Computed values

| compound | symmetry | theory | result |
|---|---|---|---|
| TiTa2Sn | P4/mmm | r2SCAN | volume-normalised absorption cross-section of a small spherical particle in water over 400–700 nm 12 μm²/μm³; volume-normalised absorption cross-section of a small spherical particle in water over 700–1350 nm 3.9 μm²/μm³ |
| Ba2As3O6Br | P21/m | r2SCAN | computed E_g^dir 4.13 eV |
| Y6Pd2Ga | Immm | r2SCAN | E_f -0.58 eV per atom |
| Rb2PbNpO6 | Fm-3m | r2SCAN | energy above the convex hull 22 meV per atom; cohesive energy per atom 4.73 eV per atom; ρ 7.63 g/cm^3; ΔE_f with SOC -2.163 eV per atom |